Task: estimate the DFT-PBEsol result for ZrNbCr2Ge2 in P4mm, #99.
Answer: magnetic moment per atom 0.08 Bohr magnetons per atom

Task: estimate the MACE-MPA-0+D3(BJ) (machine-learned potential) result for MgSnSb2O8 in C2/m, #12.
Answer: atomic volume 13.5 Å³/atom

Q: What does WC give for VFeCoAg in Pmmm, #47 (remark: doubtful)?
A: The magnetic moment per atom is 0.23 Bohr magnetons per atom.

Q: What does DFT-PBEsol give for cubic double perovskite strontium aluminum tantalate (biaxially strained by +1.5% in the (110) plane, cell otherwise fixed)?
A: The average electron effective mass is 0.81 m_e.